{"formula": "C5H5Cl3GaN", "sg": "P21/c", "xc": "rVV10", "mean first-shell distance at the Cl site [Å]": 2.197}
{"formula": "orthorhombic Nb6AlGa", "sg": "#38", "xc": "SevenNet-0 (machine-learned potential)", "atomic volume [Å3/atom]": 17.7}
{"formula": "monoclinic In3Al2Ga2Sb2As5", "sg": "#8", "xc": "r2SCAN", "atomic volume [Å3/atom]": 26.8}
{"formula": "ScV2In4", "sg": "I4/mmm", "case": "at 8 GPa", "xc": "r2SCAN", "length of lattice vector a [Å]": 6.883, "cell parameter along the c axis [Å]": 5.412, "calculated density [g cm⁻³]": 7.853, "average distance from each atom to its closest neighbor [Å]": 2.788, "average distance from the In site to its 9 nearest neighbors [Å]": 2.831}
{"formula": "tetragonal AgAl2S4", "sg": "#111", "xc": "r2SCAN+D3(BJ)-ATM", "density of states within about 0.2 eV of the Fermi energy [states/eV per atom]": 0.587}
{"formula": "Ni2Ge", "sg": "P63/mmc", "xc": "PBEsol+DMFT", "largest paramagnetic-state d-shell local moment at long times [Bohr magnetons]": 0.084, "largest instantaneous d-shell magnetic moment [Bohr magnetons]": 0.995, "m*/m_band": 1.361}
{"formula": "triclinic PdPtNi2Si4", "sg": "#1", "case": "ordered, space group P1, 67% unlike pairs", "xc": "HSE06", "density of states within about 0.4 eV of the Fermi energy [states/eV per atom]": 0.236}
{"formula": "hexagonal Sc3RuGa2Zn3", "sg": "#189", "xc": "r2SCAN", "density of states within about 0.2 eV of the Fermi energy [states/eV per atom]": 0.841, "G_Hill [GPa]": 34.58, "E_Hill [GPa]": 92.64, "elastic constant C11 [GPa]": 130.3, "elastic constant C12 [GPa]": 71.13, "elastic constant C13 [GPa]": 84.36}
{"formula": "tetragonal CaMnSb2", "sg": "#129", "case": "under biaxial strain of +3% in the (001) plane, other dimensions fixed", "xc": "HSE06", "largest local spin magnetic moment μ_spin [Bohr magnetons]": 4.325}
{"formula": "tetragonal Mo3Al4", "sg": "#139", "case": "in the Fe3Al4 lattice", "xc": "r2SCAN+rVV10", "density of states within about 0.2 eV of the Fermi energy [states/eV per atom]": 0.595}
{"formula": "orthorhombic Al2PoTe2", "sg": "#44", "xc": "r2SCAN", "calculated lowest direct bandgap [eV]": 0.990}
{"formula": "rhombohedral BiFeO3", "sg": "R3c", "case": "+2% biaxial strain in the (11-20) plane, other dimensions held", "xc": "WC", "largest local spin magnetic moment μ_spin [Bohr magnetons]": 3.635, "expt.": "unstrained BiFeO3 (R3c): ordered moment = 3.8 μB (for Fe, approximate)"}
{"formula": "Sc2Zn", "sg": "I4/mmm", "xc": "r2SCAN", "ΔHf [eV atom⁻¹]": -0.25}
{"formula": "cubic Co7Al", "sg": "#225", "xc": "AM05", "density of states within about 0.2 eV of the Fermi energy [states/eV per atom]": 1.452, "spin polarization near the Fermi level [%]": -46.85, "largest local spin magnetic moment μ_spin [Bohr magnetons]": 1.337}
{"formula": "tetragonal KCu4S3", "sg": "#123", "case": "+2% biaxial strain parallel to (001)", "xc": "HSE06", "remark": "doubtful: the k-mesh, or the interpolation on it, may be too coarse", "density of states within about 0.2 eV of the Fermi energy [states/eV per atom]": 0.351, "energy difference ΔE with respect to the unstrained lattice [meV atom⁻¹]": 2.021, "average in-plane normal stress (+ tensile, − compressive) [GPa]": 0.723}
{"formula": "Ag2CdZn3Ga2S8", "sg": "P1", "case": "at 8 GPa", "xc": "HSE06", "calculated lowest direct bandgap [eV]": 3.008}